DFT results

PBEsol run on SrAl2B2O7 (space group R32) finished: calculated smallest valence-to-conduction band gap at the same k-point = 4.718 eV